When In₂Se₅ (I4/m, tetragonal) is calculated with r2SCAN meta-GGA, the orientationally averaged effective hole mass (harmonic average) is 0.699 m₀, the GH is 17.19 GPa, the isotropic Young's modulus in the Voigt–Reuss–Hill (VRH) scheme is 41.12 GPa, the c11 is 48.14 GPa and the c12 is -2.92 GPa.